DFT results

r2SCAN on HSE06 geometries gives Si on N's site in wurtzite GaN (P63mc) (charge 0, spin 1/2, about C1 symmetry, nucleus: Ga with 3 N at 1.93 to 1.96 Å and 1 Si at 2.23 Å, 2.23 Å from the atom with the most spin) (remark: the isotropic part lacks core polarization; in a test radical the isotropic part was over 25% off the all-electron value) a gallium-69 contact hyperfine constant of 23.2 MHz and a ⁶⁹Ga anisotropic hyperfine parameter b (A∥ = a + 2b) of 15.8 MHz.